DFT results

When an isolated 1.32 nm thick (110) slab of Os-Al compound Os2Al3 [I4/mmm] (number of atomic layers N = 6) is calculated with DFT (r2SCAN) (remark: not checked against measurements), the formation energy per atom relative to the parent bulk crystal at 0 K is 0.307 eV atom⁻¹ and the effective surface energy γ_eff at 0 K (excess energy per nominal area) is 2.37 J/m2.